Sc2CI2 (R-3m) | r2SCAN with spin-orbit coupling | inversion energy by r2SCAN (negative if inverted): 1.36 eV